Simulation summary

chalcopyrite-type zinc germanium phosphide
functional: revPBE
remark: the highest polar mode's
zone-centre transverse optical phonon frequency: 366 cm⁻¹

chalcopyrite CdSnAs2 [I-42d]
functional: PBE0
calculated energy gap: 0.76 eV
measured: band gap = 0.26 eV (chalcopyrite, 0 K)